Relaxed structures from a DFT study of Al on Cd's site at the Cd core of the Frank partial of interstitial type in CdTe (F-43m)

They can include metastable forms and reference structures, such as a clean host or a free molecule. Learned potentials proposed many of the starting structures, and made any amorphous part.

The defect in the dipole's cell (AlCd311Te312), relaxed in r2SCAN:
624
Lattice="24.1519 -24.6526 0.0031 23.9229 24.6526 -0.1369 0 0 18.5481" pbc="T T T"
Cd 41.701 2.245 -0.075
Te 33.543 3.327 -0.065
Cd 35.854 5.045 -0.05
Te 19.861 7.136 -0.052
Te 28.039 7.09 -0.079
Cd 22.585 8.01 -0.066
Cd 30.711 8.112 -0.105
Cd 38.485 9.272 -0.133
Te 22.671 10.866 -0.088
Te 30.758 10.986 -0.118
Cd 25.366 11.79 -0.102
Cd 17.413 12.178 -0.062
Te 17.391 15.013 -0.084
Te 27.933 -15.609 -0.028
Cd 30.624 -14.75 -0.022
Te 14.684 -12.542 0.007
Te 30.64 -11.933 -0.024
Te 22.634 -11.834 -0.028
Cd 17.249 -11.268 -0.011
Cd 33.41 -11.324 -0.021
Cd 25.303 -10.851 -0.03
Te 33.379 -8.468 -0.024
Te 17.357 -8.423 -0.009
Cd 12.051 -8.174 0.02
Te 25.339 -8.012 -0.029
Cd 36.155 -7.913 -0.01
Cd 19.932 -7.17 -0.022
Cd 28.042 -7.107 -0.027
Te 12.219 -5.347 0.048
Cd 6.766 -5.107 0.008
Te 36.127 -5.022 0.032
Te 19.961 -4.31 -0.019
Te 28.104 -4.258 -0.025
Cd 30.843 -3.426 -0.019
Cd 22.636 -3.31 -0.025
Te 6.708 -2.287 -0.006
Te 22.613 -0.452 -0.028
Te 30.843 -0.54 0.014
Cd 17.051 0.308 -0.026
Cd 33.553 0.368 -0.008
Cd 25.333 0.459 -0.02
Te 17.012 3.321 0.028
Te 25.305 3.313 -0.042
Cd 19.74 4.25 -0.026
Cd 28.027 4.231 -0.047
Te 11.855 8.559 0.029
Cd 14.695 8.775 -0.021
Te 14.634 11.648 -0.037
Cd 11.824 5.8 0.295
Cd 37.754 1.967 1.067
Cd 40.511 -1.381 2.009
Te 8.081 1.553 2.006
Te 43.116 -2.359 2.115
Cd 13.665 -1.035 2.095
Cd 45.526 2.403 2.149
Cd 39.954 5.739 2.142
Cd 24.097 23.219 2.126
Te 40.238 -5.789 2.186
Cd 42.996 -5.173 2.177
Te 16.003 -4.692 2.238
Cd 8.06 -1.245 2.221
Te 40.346 1.394 2.202
Cd 5.381 2.395 2.175
Te 12.854 4.11 2.238
Te 37.398 4.484 2.242
Te 32.097 7.19 2.213
Cd 26.661 8.015 2.239
Cd 34.555 8.678 2.158
Te 26.724 10.867 2.217
Te 34.686 11.523 2.182
Cd 21.37 11.869 2.23
Cd 29.389 11.893 2.201
Te 21.404 14.711 2.198
Te 29.452 14.748 2.187
Cd 24.098 15.599 2.194
Cd 16.076 16.036 2.222
Cd 32.04 15.955 2.183
Te 24.101 18.436 2.167
Cd 26.757 19.415 2.171
Te 24.221 -23.262 2.265
Te 21.392 -19.444 2.293
Cd 24.018 -18.419 2.287
Te 16.015 -16.098 2.306
Te 31.924 -15.747 2.285
Te 23.964 -15.597 2.29
Cd 18.607 -14.914 2.297
Cd 26.623 -14.63 2.285
Te 34.687 -12.346 2.32
Te 18.654 -12.083 2.301
Cd 13.288 -11.764 2.33
Te 26.635 -11.803 2.29
Cd 21.265 -10.933 2.291
Cd 29.336 -10.927 2.292
Te 37.426 -9.044 2.296
Te 21.309 -8.087 2.293
Te 29.367 -8.093 2.292
Cd 15.942 -7.549 2.278
Cd 32.118 -7.356 2.292
Cd 23.978 -7.084 2.291
Te 8.221 -5.867 2.302
Te 32.151 -4.486 2.298
Te 24.025 -4.235 2.288
Cd 18.558 -3.402 2.3
Cd 26.731 -3.317 2.294
Te 2.815 -2.401 2.301
Te 34.907 -0.859 2.335
Te 18.499 -0.517 2.3
Te 26.741 -0.462 2.299
Cd 29.462 0.439 2.332
Cd 21.202 0.468 2.287
Te 21.16 3.331 2.292
Te 29.436 3.303 2.274
Cd 23.898 4.223 2.28
Cd 32.13 4.29 2.251
Cd 15.644 4.586 2.27
Te 5.052 5.206 2.266
Cd 7.699 6.098 2.274
Te 23.956 7.078 2.253
Te 15.836 7.507 2.284
Cd 18.59 8.212 2.268
Te 18.643 11.074 2.257
Cd 13.342 12.738 2.282
Te 13.426 -8.926 2.357
Cd 10.799 -4.609 2.363
Cd 34.924 -3.794 2.369
Cd 10.539 9.481 2.379
Te 10.868 -1.771 2.462
Cd 37.03 0.035 4.06
Te 39.028 -2.05 4.31
Cd 25.514 -22.244 4.547
Cd 38.895 -4.842 4.511
Cd 44.384 -1.42 4.452
Te 4.008 1.438 4.474
Te 44.288 1.385 4.453
Cd 8.978 2.361 4.535
Te 41.386 5.064 4.476
Cd 11.784 5.474 4.45
Te 35.964 7.905 4.473
Cd 30.713 8.113 4.532
Cd 38.497 9.256 4.489
Te 22.676 10.868 4.548
Te 30.758 10.987 4.52
Cd 25.37 11.797 4.535
Cd 33.292 12.322 4.502
Te 25.423 14.644 4.511
Te 17.365 15.001 4.539
Cd 28.086 15.641 4.503
Cd 20.113 15.691 4.523
Te 20.129 18.516 4.494
Te 28.102 18.483 4.481
Cd 22.812 19.41 4.49
Te 22.855 22.24 4.458
Te 25.302 -19.421 4.595
Cd 20.074 -18.527 4.618
Cd 27.939 -18.443 4.589
Te 20.006 -15.718 4.617
Te 27.921 -15.624 4.597
Cd 30.607 -14.764 4.585
Cd 22.636 -14.656 4.611
Te 14.7 -12.556 4.632
Te 30.625 -11.946 4.608
Te 22.632 -11.827 4.614
Cd 33.386 -11.313 4.636
Cd 17.248 -11.245 4.609
Cd 25.302 -10.85 4.611
Te 9.5 -9.49 4.645
Te 33.353 -8.471 4.618
Te 17.339 -8.399 4.596
Te 25.339 -8.011 4.612
Cd 36.134 -7.954 4.621
Cd 19.929 -7.183 4.611
Cd 28.043 -7.107 4.613
Cd 6.795 -5.078 4.598
Te 19.97 -4.323 4.6
Te 28.1 -4.258 4.615
Cd 14.687 -3.947 4.63
Cd 30.84 -3.43 4.616
Cd 22.642 -3.31 4.604
Te 6.821 -2.247 4.56
Cd 4.137 -1.381 4.59
Te 22.623 -0.454 4.599
Cd 17.099 0.409 4.626
Cd 33.572 0.366 4.614
Cd 25.342 0.459 4.617
Cd 41.64 2.273 4.565
Te 25.311 3.313 4.599
Te 33.54 3.326 4.574
Te 16.965 3.363 4.589
Cd 28.032 4.232 4.592
Cd 19.721 4.251 4.6
Cd 35.845 5.054 4.582
Te 8.973 5.166 4.598
Te 19.861 7.136 4.59
Te 28.041 7.091 4.558
Cd 22.586 8.011 4.572
Te 11.838 8.32 4.632
Cd 14.647 8.737 4.588
Te 14.596 11.606 4.602
Cd 17.373 12.162 4.566
Cd 12.028 -8.13 4.676
Te 12.134 -5.296 4.75
Te 36.078 -5.074 4.657
Te 14.58 -1.09 4.682
Te 30.856 -0.543 4.65
Te 11.718 1.76 4.947
Cd 11.555 -1.1 5.088
Cd 37.706 2.003 5.721
Cd 40.454 -1.393 6.658
Te 40.228 -5.812 6.821
Cd 42.979 -5.159 6.81
Te 43.081 -2.35 6.755
Te 7.677 1.394 6.798
Cd 45.554 2.383 6.759
Cd 39.957 5.768 6.795
Cd 34.555 8.677 6.792
Te 34.687 11.52 6.817
Cd 29.388 11.892 6.838
Te 21.408 14.697 6.84
Te 29.442 14.747 6.826
Cd 24.101 15.598 6.828
Cd 32.024 15.965 6.822
Te 24.118 18.434 6.803
Cd 26.776 19.418 6.798
Cd 24.151 23.242 6.757
Te 24.275 -23.24 6.885
Te 21.397 -19.459 6.927
Te 29.204 -19.404 6.919
Cd 24.018 -18.429 6.912
Te 31.905 -15.711 6.916
Te 23.969 -15.606 6.924
Cd 18.601 -14.892 6.93
Cd 26.63 -14.644 6.922
Te 34.688 -12.396 6.931
Te 18.644 -12.062 6.933
Cd 13.297 -11.789 6.949
Te 26.631 -11.815 6.927
Cd 21.26 -10.926 6.933
Cd 29.331 -10.943 6.929
Te 37.419 -9.058 6.932
Te 21.305 -8.081 6.932
Te 29.36 -8.106 6.931
Cd 15.972 -7.614 6.943
Cd 32.107 -7.36 6.939
Cd 23.976 -7.078 6.929
Te 8.158 -5.857 6.949
Te 16.089 -4.763 6.93
Te 32.135 -4.494 6.939
Te 24.019 -4.229 6.929
Cd 18.603 -3.388 6.919
Cd 26.728 -3.313 6.935
Te 2.864 -2.394 6.9
Cd 8.065 -1.42 6.949
Te 18.541 -0.51 6.921
Te 26.747 -0.459 6.94
Cd 21.23 0.474 6.917
Te 40.311 1.39 6.851
Cd 5.074 2.441 6.873
Te 21.153 3.337 6.919
Te 29.437 3.3 6.913
Cd 23.892 4.228 6.913
Cd 32.129 4.287 6.889
Te 37.394 4.53 6.884
Cd 7.714 6.15 6.905
Te 23.959 7.082 6.891
Te 32.099 7.188 6.85
Te 15.81 7.495 6.922
Cd 26.664 8.017 6.876
Cd 18.581 8.216 6.904
Cd 10.539 9.412 6.922
Te 26.723 10.869 6.854
Te 18.63 11.077 6.886
Cd 21.365 11.855 6.866
Cd 13.334 12.73 6.925
Cd 16.072 16.017 6.858
Te 16.01 -16.072 6.953
Te 13.44 -8.953 6.969
Cd 34.915 -3.835 6.992
Te 34.886 -0.899 6.974
Cd 29.476 0.434 6.971
Cd 15.907 4.541 6.979
Cd 10.691 -4.533 7.081
Te 12.978 4.718 7.104
Te 10.738 -1.765 7.598
Te 12.012 2.13 7.659
Cd 37.06 0.001 8.608
Te 14.533 -0.921 8.822
Cd 9.222 2.519 8.803
Te 39.035 -2.06 9.028
Cd 44.41 -1.416 9.05
Cd 38.891 -4.856 9.133
Te 44.286 1.388 9.072
Te 41.393 5.055 9.115
Te 35.959 7.927 9.12
Cd 38.493 9.275 9.138
Cd 33.295 12.319 9.139
Cd 28.074 15.63 9.145
Te 20.137 18.529 9.122
Te 28.071 18.469 9.131
Cd 22.821 19.42 9.115
Te 22.883 22.25 9.079
Cd 25.461 -22.231 9.239
Te 25.29 -19.409 9.237
Cd 20.077 -18.524 9.242
Cd 27.927 -18.434 9.239
Te 20.004 -15.715 9.245
Te 27.926 -15.617 9.246
Cd 22.636 -14.661 9.24
Te 30.627 -11.946 9.25
Te 22.635 -11.83 9.247
Cd 25.303 -10.849 9.245
Te 33.354 -8.494 9.249
Te 25.34 -8.01 9.246
Cd 28.042 -7.105 9.248
Cd 14.663 -3.765 9.158
Te 22.615 -0.452 9.246
Cd 17.049 0.308 9.248
Te 3.938 1.424 9.226
Cd 41.627 2.257 9.185
Te 25.307 3.314 9.232
Te 33.548 3.332 9.213
Cd 28.029 4.233 9.228
Cd 19.739 4.251 9.248
Cd 35.838 5.084 9.222
Te 9.053 5.26 9.215
Te 19.861 7.137 9.22
Te 28.042 7.091 9.195
Cd 22.584 8.013 9.208
Cd 30.715 8.112 9.169
Te 22.67 10.869 9.19
Te 30.76 10.986 9.156
Te 14.631 11.645 9.239
Cd 25.364 11.792 9.172
Cd 17.407 12.192 9.208
Te 25.412 14.638 9.152
Te 17.379 15.028 9.184
Cd 20.128 15.706 9.158
Cd 30.617 -14.763 9.252
Te 14.687 -12.539 9.282
Cd 17.25 -11.265 9.263
Cd 33.396 -11.348 9.251
Te 9.505 -9.493 9.27
Te 17.358 -8.421 9.266
Cd 12.053 -8.175 9.292
Cd 36.131 -7.962 9.256
Cd 19.934 -7.168 9.253
Te 12.22 -5.348 9.32
Cd 6.763 -5.107 9.283
Te 36.075 -5.083 9.293
Te 19.962 -4.308 9.255
Te 28.106 -4.255 9.252
Cd 30.845 -3.422 9.258
Cd 22.637 -3.309 9.25
Te 6.701 -2.288 9.272
Cd 4.04 -1.396 9.262
Te 30.879 -0.536 9.294
Cd 33.601 0.373 9.257
Cd 25.335 0.46 9.254
Te 17.011 3.322 9.302
Te 11.854 8.558 9.304
Cd 14.694 8.773 9.254
Cd 11.823 5.799 9.569
Cd 37.667 2.026 10.222
Cd 40.528 -1.351 11.299
Te 8.083 1.552 11.28
Cd 42.986 -5.168 11.44
Te 43.121 -2.354 11.373
Cd 13.668 -1.045 11.369
Cd 5.384 2.395 11.445
Cd 45.522 2.402 11.379
Cd 39.95 5.752 11.423
Cd 34.554 8.681 11.447
Te 24.099 18.438 11.445
Cd 26.755 19.416 11.449
Cd 24.093 23.22 11.436
Te 24.217 -23.261 11.541
Te 40.229 -5.785 11.467
Te 16.003 -4.692 11.511
Cd 8.061 -1.246 11.494
Te 40.256 1.408 11.482
Te 29.439 3.304 11.549
Te 12.855 4.112 11.514
Cd 32.135 4.288 11.529
Te 37.393 4.501 11.51
Cd 15.645 4.587 11.545
Te 5.053 5.206 11.539
Cd 7.7 6.099 11.548
Te 23.956 7.079 11.527
Te 32.099 7.189 11.489
Cd 26.661 8.016 11.511
Cd 18.59 8.214 11.54
Te 26.725 10.868 11.489
Te 18.642 11.076 11.522
Te 34.685 11.526 11.462
Cd 21.369 11.871 11.511
Cd 29.39 11.893 11.474
Te 21.402 14.714 11.489
Te 29.453 14.748 11.459
Cd 24.097 15.601 11.471
Cd 16.074 16.039 11.5
Cd 32.041 15.954 11.456
Te 21.395 -19.443 11.562
Cd 24.02 -18.417 11.557
Te 16.014 -16.088 11.588
Te 31.924 -15.747 11.56
Te 23.965 -15.595 11.562
Cd 18.608 -14.91 11.57
Cd 26.623 -14.628 11.559
Te 34.687 -12.346 11.595
Te 18.655 -12.08 11.577
Cd 13.288 -11.763 11.603
Te 26.636 -11.801 11.565
Cd 21.266 -10.931 11.566
Cd 29.338 -10.925 11.566
Te 37.426 -9.046 11.572
Te 13.425 -8.925 11.631
Te 21.311 -8.085 11.568
Te 29.37 -8.089 11.567
Cd 15.942 -7.549 11.552
Cd 32.121 -7.352 11.564
Cd 23.98 -7.082 11.567
Te 8.222 -5.867 11.574
Cd 10.8 -4.609 11.635
Te 32.159 -4.481 11.576
Te 24.028 -4.233 11.564
Cd 34.936 -3.807 11.62
Cd 18.557 -3.401 11.574
Cd 26.734 -3.314 11.571
Te 2.812 -2.4 11.593
Te 34.964 -0.867 11.636
Te 18.498 -0.516 11.573
Te 26.749 -0.46 11.571
Cd 29.472 0.439 11.598
Cd 21.201 0.469 11.559
Te 21.16 3.332 11.565
Cd 23.898 4.224 11.553
Te 15.836 7.508 11.56
Cd 13.343 12.737 11.56
Te 10.869 -1.772 11.735
Cd 10.539 9.481 11.654
Cd 37.102 0.025 13.318
Cd 44.353 -1.392 13.695
Te 4.015 1.441 13.747
Te 44.311 1.405 13.72
Cd 11.784 5.477 13.726
Cd 25.526 -22.231 13.806
Cd 38.949 -4.838 13.812
Te 6.827 -2.247 13.836
Te 39.206 -2.015 13.8
Cd 41.659 2.259 13.756
Cd 8.98 2.362 13.809
Te 41.385 5.045 13.756
Te 28.04 7.092 13.83
Te 35.967 7.895 13.759
Cd 22.586 8.01 13.847
Cd 30.711 8.114 13.806
Cd 38.489 9.264 13.764
Te 22.678 10.867 13.824
Te 30.757 10.987 13.793
Cd 25.372 11.796 13.808
Cd 17.379 12.154 13.835
Cd 33.291 12.323 13.781
Te 25.427 14.643 13.784
Te 17.373 14.994 13.808
Cd 28.09 15.64 13.777
Cd 20.111 15.718 13.807
Te 28.107 18.482 13.754
Te 20.118 18.551 13.779
Cd 22.815 19.411 13.766
Te 22.814 22.246 13.76
Te 25.308 -19.41 13.867
Cd 20.074 -18.535 13.885
Cd 27.947 -18.434 13.861
Te 20.006 -15.725 13.89
Te 27.929 -15.615 13.871
Cd 30.615 -14.751 13.859
Cd 22.635 -14.658 13.883
Te 14.697 -12.55 13.909
Te 30.638 -11.932 13.882
Te 22.634 -11.828 13.888
Cd 33.399 -11.29 13.908
Cd 17.248 -11.244 13.884
Cd 25.304 -10.849 13.885
Te 9.5 -9.489 13.92
Te 17.339 -8.398 13.871
Te 33.377 -8.444 13.892
Te 25.343 -8.01 13.887
Cd 36.159 -7.915 13.89
Cd 19.929 -7.183 13.885
Cd 28.046 -7.105 13.888
Cd 6.799 -5.077 13.871
Te 36.131 -5.025 13.927
Te 19.97 -4.322 13.874
Te 28.107 -4.255 13.891
Cd 14.688 -3.948 13.904
Cd 30.848 -3.426 13.893
Cd 22.641 -3.31 13.878
Cd 4.146 -1.378 13.87
Te 22.622 -0.454 13.871
Te 30.863 -0.539 13.92
Cd 17.099 0.409 13.899
Cd 33.58 0.362 13.888
Cd 25.34 0.459 13.884
Te 25.31 3.313 13.872
Te 33.551 3.324 13.852
Te 16.965 3.363 13.863
Cd 28.03 4.234 13.864
Cd 19.721 4.251 13.873
Cd 35.862 5.043 13.864
Te 8.974 5.167 13.872
Te 19.861 7.137 13.861
Te 11.839 8.323 13.908
Cd 14.648 8.74 13.864
Te 14.598 11.609 13.88
Cd 12.028 -8.13 13.95
Te 12.134 -5.296 14.023
Te 14.581 -1.09 13.957
Te 11.72 1.761 14.218
Cd 11.558 -1.098 14.359
Cd 37.723 1.985 15
Te 42.958 -2.273 16.029
Al 40.502 -1.313 15.98
Cd 45.593 2.404 16.018
Cd 24.154 23.254 16.031
Te 40.236 -5.865 16.106
Cd 42.947 -5.144 16.086
Te 40.401 1.287 16.107
Te 7.678 1.396 16.071
Cd 5.077 2.448 16.146
Cd 39.971 5.791 16.064
Te 32.095 7.188 16.124
Cd 26.663 8.015 16.149
Cd 34.553 8.672 16.074
Te 26.724 10.867 16.128
Te 34.686 11.515 16.095
Cd 21.366 11.86 16.139
Cd 29.388 11.891 16.112
Te 21.412 14.705 16.112
Te 29.445 14.746 16.1
Cd 24.108 15.595 16.101
Cd 16.074 15.957 16.137
Cd 32.025 15.967 16.096
Te 24.125 18.433 16.074
Cd 26.784 19.418 16.071
Te 24.302 -23.23 16.153
Te 21.404 -19.447 16.198
Te 29.207 -19.397 16.193
Cd 24.028 -18.419 16.185
Te 16.01 -16.06 16.227
Te 31.908 -15.705 16.19
Te 23.974 -15.598 16.198
Cd 18.61 -14.892 16.204
Cd 26.636 -14.637 16.196
Te 34.689 -12.387 16.205
Te 18.645 -12.063 16.207
Cd 13.292 -11.786 16.226
Te 26.639 -11.808 16.201
Cd 21.262 -10.927 16.207
Cd 29.339 -10.935 16.203
Te 13.438 -8.951 16.245
Te 37.415 -9.046 16.209
Te 21.305 -8.082 16.206
Te 29.372 -8.097 16.205
Cd 15.971 -7.614 16.218
Cd 32.118 -7.348 16.213
Cd 23.975 -7.078 16.202
Te 8.161 -5.856 16.222
Te 16.088 -4.763 16.205
Te 32.159 -4.482 16.214
Te 24.018 -4.23 16.202
Cd 18.602 -3.388 16.192
Cd 26.726 -3.314 16.207
Te 2.861 -2.394 16.174
Cd 8.074 -1.417 16.222
Te 18.541 -0.51 16.195
Te 26.739 -0.46 16.209
Cd 29.465 0.437 16.233
Cd 21.23 0.474 16.189
Te 21.152 3.337 16.192
Te 29.436 3.302 16.184
Cd 23.891 4.226 16.186
Cd 32.129 4.287 16.161
Te 37.433 4.5 16.16
Cd 7.717 6.155 16.179
Te 23.959 7.08 16.165
Te 15.812 7.495 16.196
Cd 18.583 8.213 16.178
Cd 10.54 9.419 16.197
Te 18.634 11.074 16.159
Cd 13.332 12.737 16.2
Cd 34.939 -3.816 16.269
Te 34.874 -0.877 16.261
Cd 15.907 4.541 16.254
Cd 10.694 -4.532 16.355
Te 12.978 4.719 16.378
Te 10.745 -1.763 16.872
Te 12.012 2.131 16.931
Cd 37.033 0.097 17.859
Te 39.139 -2.016 18.109
Te 14.535 -0.923 18.097
Cd 9.222 2.521 18.077
Te 44.349 1.399 18.341
Te 22.849 22.25 18.327
Cd 38.943 -4.84 18.398
Cd 14.663 -3.765 18.434
Cd 44.383 -1.399 18.362
Te 41.394 5.029 18.373
Te 35.965 7.897 18.388
Cd 33.291 12.321 18.412
Te 25.415 14.636 18.425
Cd 28.077 15.628 18.418
Cd 20.131 15.727 18.422
Te 28.075 18.467 18.404
Te 20.135 18.557 18.381
Cd 22.832 19.416 18.386
Cd 25.468 -22.219 18.52
Te 25.293 -19.4 18.513
Cd 20.076 -18.534 18.519
Cd 27.933 -18.426 18.515
Te 20.003 -15.724 18.52
Cd 22.635 -14.665 18.516
Te 9.503 -9.492 18.545
Cd 4.05 -1.392 18.528
Te 3.941 1.427 18.498
Te 9.053 5.261 18.489
